Simulation summary

When an O atom (neighbours Ga at 2.01 Å (which has 5 O), Ga at 2.02 Å (5 O), In at 2.10 Å (4 O), In at 2.25 Å (5 O); 3.41 Å from the defect) at an O vacancy (charge +1; the missing O was bonded to 1 In, 1 Ga and 1 Zn; nearest metals Ga at 1.7 Å, Zn at 2.0 Å, In at 2.1 Å, In at 3.2 Å and Zn at 3.5 Å) in a-In–Ga–Zn–O with cation ratio In:Ga:Zn = 2:3:1 is calculated with DFT (r2SCAN) (remark: a learned potential made the glass; this form is never the stable one in HSE06), the s-projected atomic spin population (PAW sphere) is 0.005 electrons and the p-electron spin moment of the atom within its PAW sphere is 0.048 electrons.
When Au_5 cluster on 1L-MoS₂ (lowest-energy structure found, unreacted with the surface) is calculated with rev-vdW-DF2 (remark: the same calculation in r2SCAN+rVV10 missed its lab check), the energy released per atom when isolated adatoms aggregate into the cluster (positive if exothermic) is 1.22 eV, the adatom detachment energy (one atom, final state an isolated adatom) is 1.28 eV, the formation energy per atom with respect to bulk metal is 1.24 eV, the binding energy per atom relative to free atoms (positive = bound) is 2.13 eV and the binding energy relative to separate adsorbed clusters of 3 and 2 atoms (positive if bound) is 1.26 eV.
When a Cl atom (in ClF; bonded to F, and to O of the surface) of reacted ClF3 (split into ClFO (with O from the slab, with no bond to the surface) and 2 × F (on Si)) on dried a-SiO₂ slab with a free OH coverage of 1.4 nm⁻² and strained Si exposed at the surface (adsorbed at an areal density of 0.69/nm²) is calculated with r²SCAN ΔSCF on r²SCAN+rVV10 geometries (remark: not checked against measurements; one small patch, and a learned potential made the glass; the surface is metastable, as it has a lower form; other products may be lower; less sure, as electrons probably drifted into a level that the hole pulls down), the ΔEB(Cl 2p3/2) relative to Cl bound to 3 F in ClF₃(g) is -1.74 eV and the screening contribution to the Cl 2p3/2 binding energy shift with respect to Cl bound to 3 F atoms in gaseous ClF₃ is -0.95 eV.
When a shorted parallel-plate capacitor made of (0001)-oriented WZ Al₀.₆₇Sc₀.₃₃N and (111)-oriented, titanium-terminated TiN electrodes (8 cation planes thick, ordered alloy with zigzag chains of the rarer cation, rock-salt TiN strained to fit the film, abrupt single-domain model, with 1/3 N removed for each outermost cation at its top interface, polarized away from the top interface) is calculated with r²SCAN+rVV10 (remark: not checked against measurements), the bulk value of the average out-of-plane cation–anion polar shift is 0.50 angstrom.
We ran PBEsol ΔSCF on r²SCAN+rVV10 geometries on a C atom (bonded to 2 H, C and Al; one of 2 alike) of intact adsorbed AlEt3 on bare (111)-oriented copper surface (adsorbed at an areal density of 1.14/nm²) (remark: not checked against measurements) and found that its core-level C 1s binding-energy shift (relative to C bonded to 2 H, C and Al in gaseous AlEt3, after adding the adsorbate-free surface's work function) is -1.44 eV.
We ran scalar-relativistic r²SCAN on a two-atom system of uncharged Ba and Os in free space (lowest-energy electronic state found) and found that its HOMO energy at 0.4 Å is -4.27 eV, its HOMO energy at 0.45 Å is -3.48 eV, its HOMO energy at 0.5 Å is -3.01 eV, its HOMO energy at 0.6 Å is -3.08 eV, its HOMO energy at 0.7 Å is -3.95 eV and its HOMO energy at 0.8 Å is -2.06 eV.
When MoO2Br2 adsorbed on a full inhibitor layer of acetylacetone (enol) (bound by Hacac + NH2* → C5H7O2* + NH3; 3.4 per nm²) on amorphous Si3N4 with 4.3 NH2 and 4.3 NH per nm² (1.16 nm² cell) is calculated with r²SCAN+rVV10 (remark: one patch of a glass that a learned potential made; the slab has a lower form), the closest Mo···O contact, Mo of the molecule to O of an inhibitor is 2.14 angstrom, the precursor Mo height relative to the top of the undisturbed layer (highest heavy atom) is 0.8 angstrom and the sum of the Bader net atomic charges over the adsorbed molecule is -0.16 e.
We ran PBE0-D3(BJ)/SMD//B3LYP-D4 on the cleavage of the Si–N bond of the silicon nitride cluster model Si(NHSiH₃)₂(OH)-NHSiH₃ by NH₃ in aqueous solution (3 additional explicit water molecules, 1 M etchant, associative mechanism) (remark: this method missed its lab check; ωB97M-V's Si-N barriers are far below those from measured etch rates) and found that its Gibbs free energy barrier at 25 °C (largest rise from the reactants or any preceding minimum) is 91.1 kJ/mol and its log10 of the reaction rate per bond in 1/s from the Eyring equation at 25 °C with 1 M etchant is -3.2.
We ran DFT (r2SCAN) on a Ga atom (bonded to 4 O at 1.79 to 1.91 Å) in InGaZnO₄ (amorphous, quench rate = 3 K/ps) (melt-quench model no. 2, without defects) (remark: such values missed their lab check; a learned potential made the glass; the sign means little, as η is near 1) and found that its nuclear quadrupole coupling constant C_Q of ⁷¹Ga is -12.2 MHz and its electric field gradient asymmetry parameter is 1.
We ran RPBE//rev-vdW-DF2 on MoF₆ on the Mo/Si-terminated (110) surface of tetragonal MoSi₂ (remark: the same calculation in rev-vdW-DF2 missed its lab check) and found that its adsorption energy (negative values indicate binding) is -1.13 eV and its E_form (ref. Mo(s), HF(g), H₂(g)) is -2.27 eV.
We ran binary-encounter-Bethe (BEB) theory on Hartree-Fock orbitals with an ωB97M-V threshold on gaseous Mo(PF3)3 (name: tris(trifluorophosphine)molybdenum) (remark: not checked against measurements; Hartree-Fock's electronic state may differ from DFT's) and found that its k_ion (Maxwellian electrons, kBT = 2 eV) is 5.8e-16 m³/s, its k_ion (Maxwellian electrons, kBT = 3 eV) is 3.7e-15 m³/s, its k_ion (Maxwellian electrons, kBT = 5 eV) is 2.1e-14 m³/s and its k_ion (Maxwellian electrons, kBT = 10 eV) is 1.1e-13 m³/s.
When a C atom (bonded to 3 H and N; the higher in binding energy of 2 such) of gaseous N,N'-dimethylacetamidine (HMe-amd) (isolated, in vacuum) is calculated with PBEsol ΔSCF on r²SCAN+rVV10 geometries, the C 1s binding energy (referenced to the vacuum level, calibrated to one measured line) is 291.41 eV and the ΔEB(C 1s) relative to C bound to 4 H in CH₄(g) is 0.57 eV.
We ran RPBE//rev-vdW-DF2 on the surface reaction CH₂NH₂_ads → CHNH₂_ads + H_ads on Al₃Sc(111), Al/Sc termination (remark: not checked against measurements) and found that its ΔE_rxn (species adsorbed separately) is -0.07 eV.
We ran harmonic transition-state theory on RPBE//rev-vdW-DF2 on C₂H₂* + O* → CHC* + OH* on Ir(211) and found that its lg(kf/s⁻¹) at 200 °C, site-normalised, unit coverages is -6.7, its lg(kf/s⁻¹) at 300 °C, site-normalised, unit coverages is -3.2, its lg(kf/s⁻¹) at 400 °C, site-normalised, unit coverages is -0.7 and its log10(k_rev/s⁻¹) at 300 °C, per site at unit coverages is -4.6.
When interstitial H in 3C-SiC [F-43m] (3C polytype, charge 0, spin 1/2, about Cs symmetry, nucleus: C with 4 Si at 1.88 to 1.89 Å, 3.56 Å from the atom with the most spin, mean of 3 alike) is calculated with hybrid DFT (HSE06) (remark: this charge is never the stable one; the cell is far too small for this state), the isotropic ¹³C hyperfine coupling constant is 22.9 MHz, the ¹³C anisotropic hyperfine parameter b (A∥ = a + 2b) is 0.08 MHz, the Voronoi atomic spin population ρ is 0.004 electrons and the s-projected spin magnetization within the atom's PAW sphere is 0.003 electrons.
We ran rev-vdW-DF2//r²SCAN+rVV10 on trimethylaluminium adsorbed on a full inhibitor layer of butanethiol (bound by BuSH → C4H9* + S* + ½ H2; 2.7 per nm²) on W (110), bare (1.48 nm² supercell) (remark: not checked against measurements) and found that its molecular adsorption energy (negative if bound) is -0.84 eV.